Q: What does SevenNet-l3i5 (machine-learned potential) give for Heusler TiCo2Al (+1% uniaxial strain parallel to [110])?
A: The wavenumber of the lowest-lying optical phonon at the Brillouin zone centre (negative if imaginary) is 148.0 cm⁻¹.

Q: What does HSE06 hybrid DFT give for Zn2Si in #71?
A: The wavenumber of the lowest-lying optical phonon at the Brillouin zone centre (negative if imaginary) is 82.41 cm⁻¹.

Task: estimate the GGA-PBEsol result for Al3BP4 in #115.
Answer: wavenumber of the lowest-lying optical phonon at the Brillouin zone centre (negative if imaginary) 104.7 cm⁻¹, average κL at 300 K 37.14 W/mK, lattice thermal conductivity perpendicular to the c axis at 300 K 39.03 W/mK, κL along the c axis at 300 K 33.36 W/mK and average κL at 300 K (isotopically pure) 37.32 W/mK

Q: What does HSE06 hybrid DFT give for Ir4Bi4Se3S in #146?
A: The wavenumber of the lowest-lying optical phonon at the Brillouin zone centre (negative if imaginary) is 84.52 cm⁻¹.

Task: estimate the GGA-PBEsol result for B2NSb in I-42d.
Answer: wavenumber of the lowest-lying optical phonon at the Brillouin zone centre (negative if imaginary) 187.2 cm⁻¹, average κL at 300 K 31.41 W/mK, lattice thermal conductivity perpendicular to the c axis at 300 K 31.77 W/mK, κL along the c axis at 300 K 30.68 W/mK and average κL at 300 K (isotopically pure) 32.95 W/mK

Task: estimate the MACE-MPA-0 (machine-learned potential) result for Ti2Cu in I4/mmm.
Answer: wavenumber of the lowest-lying optical phonon at the Brillouin zone centre (negative if imaginary) 164.5 cm⁻¹

Task: estimate the HISS result for WPtRh in #129.
Answer: wavenumber of the lowest-lying optical phonon at the Brillouin zone centre (negative if imaginary) 41.39 cm⁻¹

Q: What does r2SCAN meta-GGA give for Nb4Ag3 in #191?
A: The wavenumber of the lowest-lying optical phonon at the Brillouin zone centre (negative if imaginary) is 84.43 cm⁻¹.